Computed values

Within r²SCAN+rVV10 with HSE06 band edges, CuAlTe$_{2}$(110) with a Mg$_{2}$PN$_{3}$(100) overlayer is found to have a valence offset (film less substrate) of -0.76 eV and a conduction offset (film less substrate) of 2.28 eV.

the ZrTe$_{3}$(001)/ScAlO$_{3}$(100) interface was studied in r²SCAN+rVV10, where its shortest distance across equals 2.98 Å and its interface dipole equals -0.42 eV.

Within r²SCAN+rVV10, Co(0001) on Zr-ended CaZrO3(010) (orthorhombic perovskite structure) (remark: this method failed a lab check: a work of adhesion's change between two substrates) is found to have a work of separation of 1.60 J/m², a work of adhesion (at most twice the metal's surface energy) of 1.60 J/m² and a contact angle of 112 degrees.

Within a dielectric-dependent hybrid + SOC, the LaScO$_{3}$/LaLu$_{0.75}$Y$_{0.25}$O$_{3}$ heterojunction (substrate: Ba$_{0.5}$Pb$_{0.5}$HfO$_{3}$(001)) (remark: this method failed a lab check: barrier for electrons) is found to have an electron barrier from the first layer into the second of 0.825 eV.